At the CCSD(T)//ωB97X-D3(BJ) level, PbH⁺ formation from gas-phase PbH2 (e⁻ + PbH2 → PbH⁺ + H + 2e⁻) (remark: not checked against measurements) shows a thermochemical threshold at 0 K of 9.41 eV. At the r2SCAN ΔSCF level, an O atom (neighbours Ga at 2.02 Å (which has 6 O), In at 2.17 Å (6 O), In at 2.19 Å (6 O), In at 2.22 Å (6 O)) in a-In–Ga–Zn–O with cation ratio In:Ga:Zn = 3:1:2 (non-defective cell, melt-quench realization 3) (remark: not checked against measurements; a learned potential made the glass) shows a ΔEB(O 1s) with respect to the pristine-film O average of -0.40 eV. At the rev-vdW-DF2//r2SCAN+rVV10 level, atomic F adsorbed on GaN(0001), with H on three in four of the top Ga atoms (coverage 0.95 per nm², reacted: on 1 Ga, H2 came loose from the slab, and in the surface 2 Ga-H bonds opened and 1 H-H bond formed) (remark: not checked against measurements; the slab has an unscreened polarization field; other products may be lower) shows a reactive adsorption energy E_ads vs. gas-phase adsorbate (more negative = stronger binding) of -3.60 eV. According to r2SCAN+rVV10, Ca/V co-doped rocksalt AlN with 16.7% Ca and 8.33% V on the cation sites (σ = 0, single SQS configuration, Al36Ca8V4N48) has a volume per cation of 18.82 Å3.